DFT results

According to GGA-PBEsol, O interface diffusion at the Ru(0001) ∥ TiN(111) CSL interface (N termination) (coincidence-site match of 16:13 surface cells, θ = 13.9°, TiN strain 0.3%, 0.3%) (remark: the same calculation in r2SCAN missed its lab check; an idealized interface; some host atoms leave their sites in the lowest form) has an excess energy of O on an interstitial site over the most favorable O configuration there of 0.60 eV.